* a Ge dangling bond (backed by two Ge and one O) near the interface of Al2O3 on Ge(001), 0.8 Å into the Ge from interface 1, the upper (001) face of Ge against Al2O3: r2SCAN meta-GGA (remark: one site in one model; one charge is only metastable; the same calculation in HSE06 failed its lab check on Si and SiC) E_t − E_v (0/-1), Ge -0.10 eV
* initially bare Ru(0001), after adsorbing 4.0 F per nm², 0.76 nm² cell: r2SCAN+rVV10 mean net atomic charge (Bader) before modification, surface Ru that gains 1 added F neighbours -0.06 e, Q_Bader (mean, after modification) of surface Ru bonded to 1 added F 0.16 e, mean Ru–Ru back-bond length before modification, for back bonds that stay intact, surface Ru bonded to 1 of the added F 2.656 Å, mean bond distance from surface Ru carrying 1 added F to its back-bonded Ru neighbours, intact bonds, after modification 2.657 Å
* Br in place of one N atom 2.1 Å below the TiN(100) surface: RPBE on rescaled rev-vdW-DF2 geometries (remark: the same calculation in rev-vdW-DF2 missed its lab check on pure metals; run without spin, though it may be magnetic) substitution energy (Br taken from gaseous HBr minus ½ H2, N returned to gaseous NH3 minus 3/2 H2) 6.85 eV, segregation energy relative to the equivalent site 4.3 Å below the surface (negative if this site is favored) 0.51 eV
* clean copper (111) surface, reaction Ru(tmm)(CO)3 → Ru(tmm)(CO)2* + CO* (Ru(tmm)(CO)3 = tricarbonyl(trimethylenemethane)ruthenium) at a full inhibitor layer of hexanethiol (bound by HexSH → C6H13S* + ½ H2; 6.1 per nm²), 1.48 nm² cell, gas at 10 Pa: transition-state theory on r2SCAN+rVV10 (remark: not checked against measurements; a surface atom is drawn up, over an unknown barrier; from a constrained structure, not a true saddle; the final products' energy is unknown; with estimated vibrations) lg(r_net / s⁻¹) per site, competing pathways excluded, T = 150 °C -99.5, lg(r_net / s⁻¹) per site, competing pathways excluded, T = 250 °C -80.6, lg(r_net / s⁻¹) per site, competing pathways excluded, T = 350 °C -67.8
* thermal ALD of TiAl on Al-terminated γ-TiAl(110) from Ti(CH3CH(CH3)O)4, then Al(CH3CH(CH2)CH3)3, doses: 10 Pa for 2 s then 100 Pa for 10 s, with 5 s purges: a mean-field microkinetic model on r2SCAN+rVV10//rev-vdW-DF2 (worse than guessing on published processes) (remark: this model missed its lab check; the model has no sink for the precursor's carbon, so any that stays limits growth; saturation is unsure, as dense layers rebuild the surface; the slab's lower magnetic state isn't used; no growth of TiAl, with solid TiC favoured; that may be false, as this functional puts deposition too far uphill) net growth per cycle of aluminum at a deposition temperature of 100 °C 0.00 atoms/nm², net growth per cycle of titanium at a deposition temperature of 100 °C 0.00 atoms/nm²
* 4H-carborundum, interstitial rhodium atom (Rh_i), net spin 1 μB at charge 0 and 0 μB at charge -1: r2SCAN meta-GGA (remark: such values missed their lab check) lattice relaxation energy in charge state 0, starting from the relaxed structure of charge state -1 0.70 eV, S_HR in charge state 0, from the geometry of charge state -1 24, effective phonon energy at charge 0, 0/-1 configuration coordinate 26 meV, lattice relaxation energy in charge state -1, starting from the relaxed structure of charge state 0 0.55 eV, S_HR in charge state -1, from the geometry of charge state 0 16, effective phonon energy at charge -1, 0/-1 configuration coordinate 30 meV
* amorphous SiO2 film surface with an areal OH density of 4.1/nm², reaction O-H* + Hf(NMe2)4 → O-Hf(NMe2)3* + HNMe2 (Hf(NMe2)4 = tetrakis(dimethylamido)hafnium) at a full inhibitor layer of (3-aminopropyl)triethoxysilane (bound by APTES + H* → SiC7H18NO2* + C2H6O; 1.4 per nm²), 1.45 nm² cell, gas at 10 Pa: transition-state theory on rev-vdW-DF2//r2SCAN+rVV10 (remark: not checked against measurements; from a constrained structure, not a true saddle; one patch of a glass that a learned potential made; the slab has a lower form; with estimated vibrations) lg(r_net / s⁻¹) per site, competing pathways excluded, T = 150 °C -3.0, lg(r_net / s⁻¹) per site, competing pathways excluded, T = 250 °C -2.9, lg(r_net / s⁻¹) per site, competing pathways excluded, T = 350 °C -2.8
* low-density a-InGaZnO4 (ρ = 5.53 g/cm³), O atom (bonded to 2 In, 1 Ga and 1 Zn; 3.23 Å from the defect) at an O vacancy holding one H (charge +1; as H on metal; the missing O was bonded to 3 Ga and 1 Zn; nearest metals Ga at 2.1 Å, Zn at 2.2 Å, Ga at 2.4 Å, Ga at 2.5 Å and Ga at 3.1 Å): HSE06 on r2SCAN geometries (remark: such values missed their lab check; a learned potential made the glass; the structure isn't a minimum in HSE06) oxygen-17 quadrupolar coupling C_Q 3.72 MHz
* 2H-aluminium nitride, nitrogen–aluminum divacancy (VN–VAl), charge -1, spin 1/2, about Cs symmetry, nucleus: N with 4 Al at 1.85 to 1.91 Å, 1.85 Å from the atom with the most spin, mean of 2 alike, the higher in isotropic coupling's size of 2 such: PBEsol on HSE06 geometries ¹⁴N isotropic hyperfine coupling constant 6.49 MHz, ¹⁴N dipolar HFCC A_dip (A∥ = A_iso + 2A_dip) 1.70 MHz, quadrupolar coupling constant C_Q for nitrogen-14 0.32 MHz, N↑ − N↓ in the atom's Voronoi cell 0.036 electrons
* amorphous multicomponent oxide with In, Ga and Zn cations in a mole ratio of 1:3:6, Zn atom (neighbours O at 1.93, 1.98, 2.01 and 2.33 Å; nearest metal Zn at 2.73 Å; 3.74 Å from the defect) at an O vacancy (charge +1; the missing O was bonded to 2 Ga and 1 Zn; nearest metals Ga at 1.7 Å, Zn at 2.6 Å, Zn at 3.1 Å, Ga at 3.2 Å and Zn at 3.5 Å): HSE06 on r2SCAN geometries (remark: not checked against measurements; a learned potential made the glass; the isotropic part lacks core polarization; this form is never the stable one in HSE06) ⁶⁷Zn Fermi contact coupling constant 12.0 MHz, ⁶⁷Zn hyperfine principal value (smallest in magnitude) 11.8 MHz, intermediate-magnitude principal component of the zinc-67 hyperfine interaction 11.9 MHz, largest-magnitude principal value of the ⁶⁷Zn hyperfine tensor 12.2 MHz
* zinc-blende boron monophosphide, tungsten incorporated on the boron sublattice (WB), charge -1, no free-carrier scattering, 1e20 defects/cm³: r2SCAN + T-matrix and Boltzmann transport (remark: this method missed its lab check on dopants that give free carriers) reduction in lattice thermal conductivity at 300 K 77 %, 300 K thermal resistivity rise due to defects 7.0 m K/kW
* w-AlN:In with In at 4.17% of cation sites, stress-free, one quasi-random Al46In2N48 cell: r2SCAN meta-GGA (remark: the same calculation in HSE06 missed its lab check) calculated band gap (counting any defect levels) 4.43 eV
* amorphous Al2O3 film surface with an areal OH density of 7.2/nm², MoF6 adsorbed on a full inhibitor layer of bis(dimethylamino)dimethylsilane (bound by SiMe2(NMe2)2 + H* → SiC4H12N* + C2H7N; 1.8 per nm²), less one molecule per cell,, 1.11 nm² cell: HSE06-D3(BJ)//r2SCAN+rVV10 (remark: not checked against measurements; includes a rearrangement of the surface; one patch of a glass that a learned potential made; the slab has a lower form) molecular adsorption energy (negative if bound) -1.08 eV
* ZrO2 (amorphous), one H2 molecule, at one cell's lowest site, centred 2.21 Å from the nearest atom of the undisturbed glass, closest contact H to O 2.28 Å: r2SCAN+rVV10 (remark: not checked against measurements; a learned potential made the glass; bonds of the glass change; for the intact gas, which may also react with the glass) solution energy (relative to the free gas, negative if bound) 0.25 eV, zero-point energy correction to the solution energy 0.16 eV
* Mn in the symmetric tilt Σ3(112)/[1-10] GB of fcc Ir, one solute atom per 0.72 nm²: r2SCAN meta-GGA (remark: only its sign was checked against measurements) change in Griffith work of interfacial separation per solute atom (Rice-Wang, negative if embrittling), solute at the energetically preferred site on either fracture surface -0.52 eV, segregation-induced change in ideal work of fracture per unit area, solute at its most stable site on either fracture surface -0.12 J/m²
* Si(110), with one H on each top Si atom, C atom (in C5H9O2; bonded to H, O and 2 C) of reacted acetylacetone (enol) (turned into C5H9O2 (with H from the slab, on Si)), coverage 0.80 per nm²: r2SCAN ΔSCF on r2SCAN+rVV10 geometries (remark: other products may be lower) carbon 1s ionisation energy referred to the adsorbate-free surface's vacuum level after calibration against a single measured line 291.12 eV